Calculated properties

Calculations on Ga4 P3 Sb1 (space group #121) with PBEsol+D3(BJ) yield an E_f of -0.25 eV per atom.

Calculations on As1 Ga5 N2 P2 (space group #160) with TM (remark: doubtful: it includes the strain energy of another functional's geometry) yield an E_f of -0.16 eV per atom.

With LDA, we obtain for Ca2PbSb2 (space group Immm) a Debye temperature ΘD from the average sound velocity of 218.5 K.

Calculations on Bi3 Cd2 Cs1 Mg2 (space group #99) with GGA-PBEsol yield a VRH shear modulus G of 7.10 GPa, a VRH-averaged elastic modulus E of 19.33 GPa, a single-crystal elastic constant C11 of 47.47 GPa, a single-crystal elastic constant C12 of 14.41 GPa, a single-crystal elastic constant C13 of 16.19 GPa and a single-crystal elastic constant C33 of 26.95 GPa.

With OFR2, we obtain for Al7 P1 Sb6 (space group #119) (remark: doubtful: it includes the strain energy of another functional's geometry) an E_f of -0.25 eV per atom.

Calculations on Al1 B1 Ga2 Sb4 (space group #111) with LDA yield a VRH shear modulus G of 38.13 GPa, a VRH-averaged elastic modulus E of 95.73 GPa, a single-crystal elastic constant C11 of 104.3 GPa, a single-crystal elastic constant C12 of 46.93 GPa, a single-crystal elastic constant C13 of 46.82 GPa and a single-crystal elastic constant C33 of 97.68 GPa.

With HSE, we obtain for Ga2 In6 Mn1 (space group #189) (remark: without LO-TO splitting) a highest Γ-point phonon frequency of 156 cm^-1.

With GGA-PBEsol, we obtain for Au1 Ca1 Sr3 (space group #221) a lowest Γ-point phonon frequency excluding acoustic modes (imaginary reported as negative) of 48.58 cm^-1, an EPC constant λ of 0.126 and a conduction-electron mean free path at room temperature of 18.19 nm.